amorphous Si3N4 with 4.3 NH2 and 4.3 NH per nm², etch step (*N)SiF3 + HCl(g) → *NH + SiClF3(g) (HCl breaking the last Si-N back bond; once the site has reacted with 2 HF), at the Si that starts bonded to F at 1.58, F at 1.58, F at 1.58 and N at 1.67 Å, whose 1.67 Å bond breaks, 1.16 nm² cell / rev-vdW-DF2//r2SCAN+rVV10 (remark: r2SCAN+rVV10 missed its lab check on barriers; a higher saddle may lie on the way; a proton is already shared or passed in the adsorbed state; its edge-sharing tetrahedra may be unusually reactive; one patch of a glass that a learned potential made; one site of one small amorphous model; the surface is metastable, as it has a lower form) / energy barrier from the adsorbed reactants to the transition state 1.39 eV / effective barrier (largest energy rise from an earlier to a later state along the pathway, including desorption) 1.41 eV
non-crystalline LaAlO$_{3}$, reaction Al-O + H2O → Al-OH + H-O of one molecule with one Al-O bond, at one 1.76 Å bond picked for a low transition state and for a low product, with the attacked Al bonded to 4 O, and the leaving O to 2 Al and 1 La at angles of 95° and 121° to the bond / PBE0-D3(BJ) on r2SCAN+rVV10 geometries (remark: barely checked against measurements; a learned potential made the glass; other bonds change too; probably about 0.2 eV too low, to judge by coupled cluster on molecules; the search is unsure in glasses with a metal; includes the molecule's move from another atom, where it may react more easily; next to no barrier is left with zero-point energy; the attacked bond doesn't fully break) / E$_{TS}$ − E(lowest state of the molecule beside the bond) 0.08 eV
otherwise clean GaAs(110), reaction AsH2C(CH3)3(g) + CH3* → AsHC(CH3)3* + CH4(g) (exchange with a surface group; the molecule's H atom bonds to the surface group's C atom, and the rest of the molecule stays on the surface) at a surface Ga atom, a neighbouring As bears H, 1.35 nm² cell / rev-vdW-DF2//r2SCAN+rVV10 (remark: not checked against measurements) / activation barrier from the adsorbed state 1.16 eV / TS energy vs. separated reactants 0.28 eV / reverse barrier height with respect to the products in their adsorbed state 1.33 eV
Si(110), with one H on each top Si atom, etch step H2O2(g) → H2O (near the surface, with no covalent bond to it) + O (on the site's own Si and its neighbour Si), with the surface's Si-Si (the named bond) parted (the first reaction of H2O2 near the Si-Si chain bond of (*Si)(*SiH)2SiH), 1.25 nm² cell / HSE06-D3(BJ)//r2SCAN+rVV10 (remark: r2SCAN+rVV10 missed its lab check on barriers; another bond may react more easily) / energy barrier from the adsorbed reactants to the transition state 1.22 eV / E$_{TS}$ (relative to separated reactants) 1.07 eV / backward barrier 5.75 eV / overall barrier height (largest energy of any state relative to any preceding state) 1.22 eV
Ge(111), with one H on each top Ge atom, etch step (*Ge)GeH(OH)2 → *GeH + Ge(OH)2(g) (Ge(OH)2 leaving), 1.25 nm² cell / HSE06-D3(BJ)//r2SCAN+rVV10 (remark: r2SCAN+rVV10 missed its lab check on barriers) / reaction barrier 1.97 eV / energy barrier for the back reaction from the adsorbed product complex 1.29 eV
Si$_{0.5}$Ge$_{0.5}$(100)(2×1) with one H per dimer atom, etch step H2O2(g) → H2O (near the surface, with no covalent bond to it) + O (on the site's own Ge and its neighbour Si), with the surface's Ge-Si (the named bond) parted (the first reaction of H2O2 near the Ge-Si dimer bond of (*Si)2(*SiH)GeH), near the site: one Si atom starts bonded to H at 1.49, Ge at 2.38, Ge at 2.39, Ge at 2.44 Å, 1.22 nm² cell / rev-vdW-DF2//r2SCAN+rVV10 (remark: r2SCAN+rVV10 missed its lab check on barriers; another bond may react more easily; one random arrangement of the alloy) / intrinsic activation energy (relative to the adsorbed reactant) 0.50 eV / E$_{TS}$ relative to the separated reactants 0.27 eV / barrier height for the reverse reaction 4.74 eV / highest overall barrier between any state and a later state on the energy profile 0.50 eV
α-cristobalite SiO$_{2}$(101) with a single-silanol density of 4.9 nm⁻², reaction Sn-O-H* + Ti(OMe)4 → Sn-O-Ti(OMe)3* + MeOH (next cycle's ligand exchange; following O-H* + SnCl4 → O-SnCl3* + HCl and then O-SnCl3* + H2O → O-SnCl2(OH)* + HCl and then O-SnCl2(OH)* + H2O → O-SnCl(OH)2* + HCl and then O-SnCl(OH)2* + H2O → O-Sn(OH)3* + HCl; the grafted Sn is bonded to one O and one OH of the surface), periodic cell with a 1.63 nm² cross section / RPBE//r2SCAN+rVV10 (remark: r2SCAN+rVV10 missed its lab check on barriers; a lower path may exist; other bonds change too; the starting surface has a lower form) / E$_{a}$ (from the adsorbed state) 0.78 eV / energy of the transition state with respect to the infinitely separated reactants 0.40 eV / back-reaction barrier from the surface-bound products 0.20 eV / effective barrier with desorption included (largest climb from any state to a later one along the reaction path) 0.78 eV
non-crystalline Hf$_{2}$Si$_{2}$O$_{5}$N$_{2}$, reaction Si-O + HCl → Si-Cl + H-O of one molecule with one Si-O bond, bond with the minimum transition-state energy among those sampled / r2SCAN+rVV10 (remark: barely checked against measurements; a learned potential made the glass; probably about 0.2 eV too low, to judge by coupled cluster on molecules; the search is unsure in glasses with a metal; the molecule may have easier ways to react; the attacked bond doesn't fully break; a higher saddle may lie on the way; includes the molecule's move from another atom, where it may react more easily) / E$_{TS}$ − E(lowest state of the molecule beside the bond) 0.39 eV
otherwise H-terminated diamond(110), reaction SiH3* → SiH2* + H* (decomposition of an adsorbed fragment; the group's H moves to a surface C atom that is bonded to its site) at two bonded surface atoms (C-SiH3 and bare C), periodic cell with a 1.07 nm² cross section / rev-vdW-DF2//r2SCAN+rVV10 (remark: r2SCAN+rVV10 missed its lab check on barriers; the reference surface relaxed to a lower form) / E$_{a}$ 0.88 eV / reverse activation barrier E$_{a}$,r 1.05 eV
clean (100) surface of NiO, etch step NF3(g) → F (on 1 Ni) + NF2 (on 1 Ni) (NF3 breaking its N-F bond), lateral cell area of 1.38 nm² / RPBE//r2SCAN+rVV10 (remark: not checked against measurements; a spin crossing wasn't calculated; no Hubbard U) / intrinsic activation energy (relative to the adsorbed reactant) 0.22 eV / E$_{TS}$ relative to the separated reactants 0.43 eV / barrier height for the reverse reaction 1.39 eV / highest overall barrier between any state and a later state on the energy profile 0.43 eV
fluorinated wurtzite ZnO(10-10), with 11.9 F per nm², ligand transfer F* + Ga(NMe2)3 → NMe2* + GaF(NMe2)2, which hands NMe2 to a top Zn atom (originally bonded to 4 F and 1 O), 1.34 nm² cell / r2SCAN+rVV10 (remark: this method missed its lab check on barriers; a higher saddle may lie on the way; its electronic state is in doubt; the path was followed in a higher electronic state; the surface is metastable, as it has a lower form) / intrinsic activation energy (relative to the adsorbed reactant) 1.57 eV / E$_{TS}$ relative to the separated reactants -0.91 eV / energy barrier of the back reaction from the adsorbed products 0.67 eV
(100) surface of β-ZrF$_{4}$, ligand transfer F* + SiCl4 → Cl* + SiFCl3, which hands Cl to a top Zr atom (originally bonded to 6 F; already with 1 Cl in place of as many F), lateral cell area of 1.54 nm² / HSE06-D3(BJ)//r2SCAN+rVV10 (remark: r2SCAN+rVV10 missed its lab check on barriers) / intrinsic activation energy (relative to the adsorbed reactant) 0.89 eV / E$_{TS}$ relative to the separated reactants 0.32 eV / energy barrier of the back reaction from the adsorbed products 0.77 eV / overall activation energy with desorption included, taken as the largest climb from any state to a later one 0.89 eV